{"formula": "thermal ALD of TiSi2 on Si-terminated C49-TiSi2(021) (axes a < c < b) from Ti(N(CH3)2)3Cp, then SiH4", "case": "doses: 10 Pa for 2 s then 100 Pa for 10 s, with 5 s purges", "xc": "a mean-field microkinetic model on r²SCAN+rVV10//rev-vdW-DF2 (worse than guessing on published processes)", "remark": "this model missed its lab check; the model has no sink for the precursor's carbon, so any that stays limits growth; no growth of TiSi2, with solid Si3N4 favoured; that may be false, as this functional puts deposition too far uphill", "net Si growth per cycle (100 °C) [atoms/nm²]": 0.00, "net Ti growth per cycle (100 °C) [atoms/nm²]": 0.00, "net Si growth per cycle (200 °C) [atoms/nm²]": 0.00, "net Ti growth per cycle (200 °C) [atoms/nm²]": 0.00}
{"formula": "h-boron nitride", "sg": "P6_3/mmc", "case": "silicon-for-boron substitution complexed with a boron-on-nitrogen antisite, at the measured lattice, charge 0, spin 1/2, about Cs symmetry, nucleus: Si with 2 N at 1.66 Å and 1 B at 1.76 Å, part of the defect, 1.76 Å from the atom with the most spin", "xc": "PBEsol on HSE06 geometries", "remark": "the isotropic part lacks core polarization", "isotropic ²⁹Si hyperfine coupling a [MHz]": -17.6, "axial ²⁹Si hyperfine coupling b (A∥ = a + 2b) [MHz]": -18.0}
{"formula": "thermal ALD of Mo on Mo(110) from Mo(PF3)6, then (CH3)2NNH2", "case": "doses: 10 Pa for 2 s then 100 Pa for 10 s, with 5 s purges", "xc": "a mean-field microkinetic model on RPBE//rev-vdW-DF2 (worse than guessing on published processes)", "remark": "this model missed its lab check; saturation is unsure, as dense layers rebuild the surface; no growth of Mo, with solid C favoured; that may be false, as this functional puts deposition too far uphill", "net Mo growth per cycle (400 °C) [atoms/nm²]": 0.00}
{"formula": "amorphous Ta60Si15C25", "case": "melt-quenched", "xc": "r²SCAN on PBEsol geometries", "remark": "some light atoms bonded to each other; a learned potential made the glass", "rough share of the projected density of states at the Fermi level (on Ta) [%]": 92, "rough share of the projected density of states at the Fermi level (on Si) [%]": 3, "rough share of the projected density of states at the Fermi level (on C) [%]": 5}
{"formula": "SiH2I2* scission to SiHI2* + H* over Ni-terminated δ-phase Ni2Si (100) (lattice axes b < a < c) carrying 2.9 preadsorbed PF3 per nm²", "case": "in-plane cell area 1.05 nm²", "xc": "harmonic transition-state theory on rev-vdW-DF2", "remark": "this method missed its lab check on clean surfaces' barriers; the layer rearranges into a higher form than its reference, and a lower one may exist; a pose with a barely broken bond is lower; an adsorbate has partly split; an adsorbed state may be short-lived; it may split as it lands", "log10 of the forward rate constant in s⁻¹ (200 °C)": 13.0, "log10 of the forward rate constant in s⁻¹ (300 °C)": 13.1, "log10 of the forward rate constant in s⁻¹ (400 °C)": 13.1}
{"formula": "a shorted capacitor of polar (Pca21) Hf0.5Zr0.5O2 (001) on Ti-ended TiN(111) and under Mo(110)", "case": "8 cation planes thick, ordered alloy, rock-salt TiN and bcc Mo strained to fit the film, abrupt single-domain model, polarization counted from cubic fluorite", "xc": "RPBE on r²SCAN+rVV10 geometries", "remark": "not checked against measurements; such voltages were far off in lab checks, mostly with the wrong sign", "built-in voltage (top electron barrier minus bottom, at zero displacement field) [V]": 0.84}
{"formula": "nickel monoaluminide", "sg": "Pm-3m", "case": "pair of substitutional Mn on the Al site and off-centre substitutional C on the Ni site, CsCl-type lattice, 108-site supercell, 3.78 Å apart on sites 4.75 Å apart, with 1 host neighbour(s) in common, C next to 1 Ni and 4 Al", "xc": "DFT (r2SCAN)", "magnetic moment of Mn [μB]": 3.77, "magnetic moment of C [μB]": 0.01}
{"formula": "hydroxylated monoclinic ZrO2(-111), with 4.5 bridging OH per nm²", "case": "C atom (bonded to O, and to Zr of the surface) of intact adsorbed CO, coverage 0.75 per nm²", "xc": "r²SCAN ΔSCF on r²SCAN+rVV10 geometries", "remark": "not checked against measurements", "initial-state part of the C 1s shift (relative to C bonded to O in gaseous CO) [eV]": 0.63}
{"formula": "alpha-aluminum(III) oxide", "sg": "R-3c", "case": "zinc-for-aluminum substitution complexed with a carbon-for-oxygen substitution, charge -1, spin 1, about C1 symmetry, nucleus: Al with 5 O at 1.86 to 1.99 Å and 1 C at 1.94 Å, 1.94 Å from the atom with the most spin", "xc": "DD-PBE0 on HSE06 geometries", "quadrupole coupling eQVzz/h of ²⁷Al [MHz]": -9.29, "net spin on the atom (in its Voronoi cell) [electrons]": 0.053}
{"formula": "amorphous In-Ga-Zn oxide (In:Ga:Zn = 4:1:1)", "case": "O atom (neighbours In at 2.11 Å (which has 5 O), In at 2.15 Å (5 O), In at 2.19 Å (6 O); 2.65 Å from the defect) at an O vacancy with one H 2.0 Å away (charge 0; as H on metal; the missing O was bonded to 3 In and 1 Zn; the metals nearest to the vacant site are In at 1.9 Å, Ga at 1.9 Å, In at 2.5 Å, In at 3.0 Å and Zn at 3.0 Å)", "xc": "HSE06 on r²SCAN geometries", "remark": "a learned potential made the glass; the structure isn't a minimum in HSE06; it may ionize in a larger cell; this form is never the stable one in HSE06", "net s spin on the atom (in its PAW sphere) [electrons]": 0.005, "net p spin on the atom (in its PAW sphere) [electrons]": 0.070}
{"formula": "the product complex of the gas-phase abstraction RuOF4 + GeH3 → RuOF3 + GeH3F", "case": "doublet", "xc": "ωB97X-D3(BJ)", "entropy at 298 K and 1 bar relative to the separated reactants [J/(mol K)]": -122.8, "total Hirshfeld charge on the first reactant's atoms [e]": -0.35, "net spin population on the first reactant's atoms": 1.00}
{"formula": "P42/nmc tetragonal Hf0.25Zr0.75O2, Al on 6.25% of cation sites, compensating O vacancies on 1.56% of O sites", "case": "0 GPa, Zr23Hf7Al2O63 quasirandom supercell, single configuration", "xc": "hybrid DFT (HSE06)", "remark": "not checked against measurements; the cell is held, and may deform if free", "mean optical permittivity": 4.55}
{"formula": "gas-phase protolysis Pt(CH3)3Cp + N2H4 → Pt(NH2NH)(CH3)3 + CpH", "xc": "transition-state theory with Eckart tunneling on PBE0-D3(BJ)//ωB97X-D3(BJ)", "remark": "the same calculation in ωB97M-V missed its lab check on rates", "log10 of the rate constant in cm³ molecule⁻¹ s⁻¹ (100 °C, high-pressure limit)": -27.9, "log10 of the rate constant in cm³ molecule⁻¹ s⁻¹ (200 °C, high-pressure limit)": -24.8, "log10 of the rate constant in cm³ molecule⁻¹ s⁻¹ (300 °C, high-pressure limit)": -23.1, "log10 of the rate constant in cm³ molecule⁻¹ s⁻¹ (400 °C, high-pressure limit)": -21.9}
{"formula": "Cl2 adsorbed on GaN(0001) with NH2 on 3/4 of the top Ga atoms and NH3 on the remaining 1/4", "case": "adsorbed as the whole molecule, 0.95 per square nanometre", "xc": "rev-vdW-DF2//r²SCAN+rVV10", "remark": "not checked against measurements; the slab has an unscreened polarization field", "adsorption energy (negative if bound) [eV]": -0.59}
{"formula": "amorphous indium gallium zinc oxide with an atomic ratio of In:Ga:Zn = 1:4:1", "case": "O atom (bonded to 2 In, 1 Ga and 1 Zn at 1.94 to 2.17 Å), quenched structure 4, no defects", "xc": "r²SCAN with semicore states", "remark": "such values missed their lab check; a learned potential made the glass", "quadrupole coupling C_Q of ¹⁷O [MHz]": -2.97}
{"formula": "N on O's site near the interface of amorphous HfO2 on amorphous InGa3Zn2O8", "case": "1.5 Å into the amorphous InGa3Zn2O8 from interface 1, at a site bonded to 2 Ga + 1 Hf", "xc": "HISS", "remark": "one site in one model; includes a wider rearrangement of the stack; not converged with the cell's size; an unsure charge correction; the same calculation in HSE06 missed its lab check", "effective correlation energy U (charge +1) [eV]": 0.27}
{"formula": "orthorhombic Hf0.5Zr0.5O2 sandwiched between two TiN(111) electrodes with 5.6 extra O/nm²", "case": "Ti atom (bonded to 2 N at 2.07 to 2.08 Å, 3 O at 2.11 to 2.58 Å and 1 Cl at 2.35 Å; bonded to the added Cl; in the electrode's outer plane that the polarization points towards) at Cl on N's site (0.9 Å into the electrode from the electrode's outer plane that the polarization points towards) in a stack", "xc": "r²SCAN ΔSCF", "remark": "atoms' shifts narrowly missed their lab check; one small model of the interface; the oxide has a head-to-head domain wall", "core-level Ti 2p3/2 binding energy (from the Fermi level, calibrated to one measured line) [eV]": 454.30, "core-level Ti 2p binding-energy shift (relative to the mean line inside the electrode without the defect) [eV]": -0.85}
{"formula": "Si2H6* → SiH3SiH2* + H* over Si-terminated NbSi2(10-12) in the presence of 7.8 CH3O per nm²", "case": "in-plane cell area 1.53 nm²", "xc": "r²SCAN+rVV10//rev-vdW-DF2", "remark": "the same calculation in rev-vdW-DF2 missed its lab check on clean surfaces' barriers; the surface itself rearranges; an adsorbed state may be short-lived; it may split as it lands; the barrier may be far too high, as the top wasn't joined to the reactant; no saddle, as the path falls straight to the products", "energy of the proposed path's top above the adsorbed reactant [eV]": 1.13}
{"formula": "reaction 2 MoOCl4(g) + 4 SiH3Cl(g) → MoSi2(s) + MoO2Cl2(g) + 2 SiCl2(g) + 3 Cl2(g) + 6 H2(g)", "xc": "rev-vdW-DF2", "remark": "this method missed its lab check, putting depositions too far uphill", "electronic reaction energy [eV]": 7.06, "reaction free energy with each gas at 1 bar (200 °C) [eV]": 3.30, "reaction free energy with each gas at 1 bar (300 °C) [eV]": 2.60, "reaction free energy with each gas at 1 bar (400 °C) [eV]": 1.89}
{"formula": "Si(100)-(2×1) with the dangling bond of every dimer atom saturated by one F", "case": "C atom (in CF2; bonded to 2 F, and to 2 Si of the surface) of reacted CF2 (inserted into a surface Si-Si bond), adsorbate coverage of 0.85 per nm²", "xc": "r²SCAN ΔSCF on r²SCAN+rVV10 geometries", "remark": "not checked against measurements; other products may be lower", "core-level C 1s binding-energy shift (relative to C bonded to 2 F in gaseous CF2) [eV]": -4.59, "initial-state part of the C 1s shift (relative to C bonded to 2 F in gaseous CF2) [eV]": -0.24, "final-state (screening) part of the C 1s shift (relative to C bonded to 2 F in gaseous CF2) [eV]": -4.35}
{"formula": "Ge(110) covered with hydrogen except at the reacting site", "case": "band of the antisymmetric B-H stretch of BH2 bonded to Ge (one mode per cell) at the reacting site after the step BH3(g) → BH2* + H* (at two bonded surface atoms (bare Ge and bare Ge)), in-plane cell area of 1.4 nm²", "xc": "rev-vdW-DF2", "remark": "the product may have lower forms", "harmonic wavenumber [cm-1]": 2622}
{"formula": "hydroxylated (-111) surface of monoclinic HfO2, bearing 2.3 terminal and 2.3 bridging OH groups per square nanometre", "case": "reaction O-H* + Cu(hfac)(vtms) → O-Cu(vtms)* + Hhfac (first ligand exchange; vtms = vinyltrimethylsilane), A = 1.31 nm² per surface cell", "xc": "RPBE//r²SCAN+rVV10", "remark": "r2SCAN+rVV10 missed its lab check on barriers; a higher saddle may lie on the way; a lower path may exist; other bonds change too", "activation barrier (from the adsorbed state) [eV]": 1.43}
{"formula": "Pt substituting for W in amorphous WSi2", "case": "avg. over sites", "xc": "RPBE on r²SCAN geometries", "remark": "not checked against measurements; a learned potential made the glass", "substitution energy (against bulk Pt and bulk W) [eV]": -0.38}
{"formula": "a-HfAl2O5", "case": "reaction Hf-O + NH3 → Hf-NH2 + H-O of one molecule with one Hf-O bond, attack at the Hf of one HfO6 unit, on a typical 2.12 Å bond whose leaving O is linked to 2 Al and 1 Hf at 117° and 132° to it", "xc": "transition-state theory on r²SCAN+rVV10", "remark": "not checked against measurements; a learned potential made the glass; other bonds change too; may be several orders of magnitude too high; the search is unsure in glasses with a metal; includes the molecule's move from another atom, where it may react more easily; the attacked bond doesn't fully break; no tunnelling or back reaction", "log10 of the rate constant in s⁻¹ (once the molecule is beside the bond, 25 °C)": -20.8}
{"formula": "individual Ag adatom at the Al(111) B-step with triangular microfacets", "xc": "r²SCAN+rVV10", "remark": "this method missed its lab check on barriers", "hopping barrier on the upper terrace [eV]": 0.066, "hopping barrier along the step's foot [eV]": 0.469, "barrier for descending the step by a hop, from its upper edge [eV]": 0.216, "Ehrlich-Schwoebel barrier by a hop (descent saddle less terrace saddle) [eV]": 0.133, "barrier for descending the step by exchange, from its upper edge [eV]": 0.085, "Ehrlich-Schwoebel barrier by exchange (descent saddle less terrace saddle) [eV]": 0.001}
{"formula": "reaction CHCHCHC* + O* → CCHCHC* + OH* on the Rh(100) surface", "xc": "harmonic transition-state theory on RPBE//rev-vdW-DF2", "log10 of the forward rate constant in s⁻¹ (200 °C, per site at unit coverages)": 4.8, "log10 of the forward rate constant in s⁻¹ (300 °C, per site at unit coverages)": 6.2, "log10 of the forward rate constant in s⁻¹ (400 °C, per site at unit coverages)": 7.2, "log10 of the backward rate constant in s⁻¹ (300 °C, per site at unit coverages)": 1.9}
{"formula": "(22-43)/(22-43) symmetric tilt interface with common [1-100] axis between two grains of hcp Zr", "xc": "DFT (r2SCAN)", "remark": "not checked against measurements; r2SCAN puts another bulk phase lower; may depend on the cell's size; the boundary is a wide layer", "work of separation to the crystal's plain, relaxed faces [J/m²]": 3.10}
{"formula": "tantalum trialuminide", "sg": "I4/mmm", "case": "D0_22, uniaxial-stress compression along [100], lateral stresses relaxed to zero", "xc": "DFT-PBEsol", "remark": "not checked against measurements", "ideal compressive strength (first peak of the true stress) [GPa]": 19.5, "engineering compressive strain at the peak stress [%]": 11}
{"formula": "RhAl", "sg": "Pm-3m", "case": "randomly placed F atoms on Rh sites, 6.1 per 100 lattice sites, or 12% of the Rh sites", "xc": "r²SCAN on PBEsol geometries", "remark": "many defects may have changed form on relaxing", "rough share of the projected density of states at the Fermi level (on Rh) [%]": 90, "rough share of the projected density of states at the Fermi level (on Al) [%]": 8, "rough share of the projected density of states at the Fermi level (on F) [%]": 2}
{"formula": "gaseous Co(EtCp)F", "case": "name: (ethylcyclopentadienyl)fluorocobalt", "xc": "ωB97M-V//ωB97X-D3(BJ)", "Co 3d share of the extra electron's orbital in the relaxed anion [%]": 92, "C 2p share of the extra electron's orbital in the relaxed anion [%]": 6, "root-mean-square radius of the extra electron's orbital in the relaxed anion [Å]": 1.0}
{"formula": "O interstitial near the Ge(001) interface with Al2O3", "case": "1.5 Å into the Ge from interface 2, the lower (001) face of Ge against Al2O3, bonded to 2 Ge at charge 0, bonded to 1 Al + 2 Ge at charge -2, Fermi level at the VBM of Ge, against O2 molecules", "xc": "DFT (r2SCAN)", "remark": "one site in one model; not checked against measurements", "formation energy (charge -2) [eV]": -1.19}
{"formula": "short-circuited TiN(111)/wz-Al0.67Sc0.33N(0001)/TiN(111) heterostructure with each electrode terminated by its Ti plane", "case": "8 cation planes thick, ordered alloy with zigzag chains of the rarer cation, rock-salt TiN strained to fit the film, single domain, with Y in place of all the outermost cations at its top interface, at the top electrode", "xc": "LDA on r²SCAN+rVV10 geometries", "remark": "the same calculation in r2SCAN+rVV10 missed its lab check; the electrode is strained by up to 5.6%; an interface reacted; carriers spilled into the film in r2SCAN+rVV10, so barriers and fields reflect a pinned band edge, not the interface; includes any change in the interface's bonding", "change in the electron barrier on polarization switching (pointing away from the electrode minus toward it) [eV]": -1.51}